the gas-phase reaction B(iPr)3 → BH(iPr)2 + propene | r²SCAN-D4//PBE0-D3(BJ) (remark: the same calculation in ωB97M-V missed its lab check) | activation enthalpy at 298 K (one step) 122.5 kJ/mol
gas-phase abstraction Ru(cymene)(tmm) + H → Ru(cyclo[C(C(CH3)2)CHCHC(CH3)CHCH])(tmm) + H2, cymene: p-cymene, tmm: trimethylenemethane | r²SCAN-D4//ωB97X-D3(BJ) (remark: the same calculation in ωB97M-V missed its lab check on activation energies) | activation enthalpy at 298 K (from separated reactants, doublet path) -17.8 kJ/mol
gas-phase abstraction Rh(acac)3 + H → Rh(CH3C(O)CHC(CH2)O)(acac)2 + H2, acac: acetylacetonate | r²SCAN-D4//ωB97X-D3(BJ) (remark: the same calculation in ωB97M-V missed its lab check on activation energies) | activation enthalpy at 298 K (from separated reactants, doublet path) -3.8 kJ/mol
gas-phase reaction AlMe2(NEt2) → AlMe2(NHEt) + C2H4 | r²SCAN-D4//PBE0-D3(BJ) (remark: not checked against measurements) | activation enthalpy at 298 K (one step) 276.9 kJ/mol
vapor-phase conversion of MoO2Cl2 and CH3 into MoO2Cl and CH3Cl by an abstraction mechanism | PBE0-D3(BJ)//ωB97X-D3(BJ) (remark: the same calculation in ωB97M-V missed its lab check on activation energies; the saddle lies below the separated products) | activation enthalpy at 298 K (from separated reactants, doublet path) 43.5 kJ/mol
oxidative addition reaction [Ru(tmm)(CO)2] + N2H4 → [Ru(NH2)2(tmm)(CO)2] in the gas phase, tmm: trimethylenemethane | ωB97M-V//ωB97X-D3(BJ) (remark: this method missed its lab check on activation energies; spin-contaminated) | activation enthalpy at 298 K (from separated reactants, singlet path) 186.0 kJ/mol
gas-phase abstraction Ru(PhEt)(chd) + OH → Ru(cyclo[CH2CHCHCHCHCH])(PhEt) + H2O, PhEt: ethylbenzene, chd: 1,3-cyclohexadiene | r²SCAN-D4//ωB97X-D3(BJ) (remark: the same calculation in ωB97M-V missed its lab check on activation energies; part of the path wasn't followed, so the barrier may be higher) | activation enthalpy at 298 K (from separated reactants, doublet path) -93.8 kJ/mol
the gas-phase abstraction AlH(CH3)2 + CH3 → Al(CH3)2 + CH4 | r²SCAN-D4//ωB97X-D3(BJ) (remark: the same calculation in ωB97M-V missed its lab check on activation energies) | activation enthalpy at 298 K (from separated reactants, doublet path) -6.7 kJ/mol
gas-phase reaction Y(OEt)3 + NH3 → Y(NH2)(OEt)2 + EtOH | PBE0-D3(BJ) (remark: not checked against measurements; the saddle lies below the separated products; the reactants first form a complex; the barrier from the reactants' complex may be much higher) | activation enthalpy at 298 K (one step, from separated reactants) -32.7 kJ/mol | activation entropy at 298 K and 1 bar (one step, from separated reactants) -173 J/(mol K)
the gas-phase reaction CH3NHCN → CH2NCN + H2 | r²SCAN+rVV10//PBE0-D3(BJ) (remark: the same calculation in ωB97M-V missed its lab check on main-group barriers) | activation enthalpy at 298 K (one step) 370.7 kJ/mol
the gas-phase reaction Hf(NEt2)4 → HfH(NEt2)3 + EtN=CHMe | ωB97M(2)//PBE0-D3(BJ) (remark: not checked against measurements) | activation enthalpy at 298 K (one step) 165.6 kJ/mol
gas-phase reaction CoCp(CO)2 + Si(NH2)4 → Co(NHSi(NH2)3)(CO)2 + CpH, second reactant: a molecular model of an amino group; surface modeled: silicon nitride | r²SCAN-D4//ωB97X-D3(BJ) (remark: not checked against measurements; another of the model's groups binds in the highest saddle, which may lie too low) | activation enthalpy at 298 K (from separated reactants, triplet path) 152.2 kJ/mol
the gas-phase oxidative addition RhCl(CO) + HI → RhHClI(CO) | PW6B95-D3(BJ)//ωB97X-D3(BJ) (remark: the same calculation in ωB97M-V missed its lab check on activation energies) | activation enthalpy at 298 K (from separated reactants, singlet path) -46.3 kJ/mol
gas-phase abstraction Ru(EtCp)(dmpd) + H → Ru(CH3C(CH2)CHC(CH2)CH2)(EtCp) + H2, dmpd: 2,4-dimethylpentadienyl | ωB97M-V//ωB97X-D3(BJ) (remark: this method missed its lab check on activation energies) | activation enthalpy at 298 K (from separated reactants, doublet path) 28.4 kJ/mol
gas-phase oxidative addition Ir(acac)(cod) + HI → IrH(acac)(cod)I, acac: acetylacetonate, cod: 1,5-cyclooctadiene | PW6B95-D3(BJ)//ωB97X-D3(BJ) (remark: the same calculation in ωB97M-V missed its lab check on activation energies) | activation enthalpy at 298 K (from separated reactants, singlet path) -19.0 kJ/mol
the gas-phase reaction MoEt4 → MoHEt3 + C2H4 | r²SCAN-D4//PBE0-D3(BJ) (remark: not checked against measurements) | activation enthalpy at 298 K (one step) 145.6 kJ/mol